Crystal, Space group, Method, Result
Fr₂LuAgI₆, Fm3̄m, PET-MAD-S 1.6 (machine-learned potential), shear modulus (Hill average) 8.15 GPa; Young's modulus (Hill average) 21.20 GPa; elastic constant C11 29.69 GPa; elastic constant C12 11.75 GPa; elastic constant C44 7.64 GPa; highest zone-centre vibration of the computed cell 129.1 cm⁻¹
Ca₆ZrS₈, Fm3̄m, HSE06, computed band gap 3.10 eV